Formula; Symmetry; Method; Result
Ca2Zn4Ge3Si; P-4m2; r²SCAN; "interband contribution to ε_2 at 3 eV 24; interband contribution to ε_2 at 5 eV 6.9"
ScMg2Rh; #99; r²SCAN; "interband contribution to ε_2 at 3 eV 13; interband contribution to ε_2 at 5 eV 7.2"
V9Ir; #12; r²SCAN; "interband contribution to ε_2 at 3 eV 25; interband contribution to ε_2 at 5 eV 8.9"
La5CoAl2; #55; r²SCAN; "interband contribution to ε_2 at 3 eV 9.7; interband contribution to ε_2 at 5 eV 5.1"
LaIrGa2; #11; r²SCAN; "interband contribution to ε_2 at 0.5 eV 67; interband contribution to ε_2 at 0.75 eV 48; interband contribution to ε_2 at 1 eV 31; interband contribution to ε_2 at 1.25 eV 25; interband contribution to ε_2 at 1.5 eV 26; interband contribution to ε_2 at 2 eV 21"
Ca2Rh5Ga2Si; #127; r²SCAN; "interband contribution to ε_2 at 0.5 eV 46; interband contribution to ε_2 at 0.75 eV 41; interband contribution to ε_2 at 1 eV 29; interband contribution to ε_2 at 1.25 eV 21; interband contribution to ε_2 at 1.5 eV 19; interband contribution to ε_2 at 2 eV 16"
ScFeRu; #74; r²SCAN; "interband contribution to ε_2 at 3 eV 16; interband contribution to ε_2 at 5 eV 8.1"
Ta4Pd2N; Fd-3m; r²SCAN; "interband contribution to ε_2 at 3 eV 15; interband contribution to ε_2 at 5 eV 11"
Sr2Ag3Zn4In; #115; r²SCAN; "interband contribution to ε_2 at 3 eV 4.3; interband contribution to ε_2 at 5 eV 3.7"
CrCo2Ni; #123; r²SCAN; "interband contribution to ε_2 at 3 eV 18; interband contribution to ε_2 at 5 eV 5.9"
Sc3Rh2Al; #123; r²SCAN; "interband contribution to ε_2 at 3 eV 11; interband contribution to ε_2 at 5 eV 11"
SrRuRhP2; #119; r²SCAN; "interband contribution to ε_2 at 3 eV 11; interband contribution to ε_2 at 5 eV 7.5"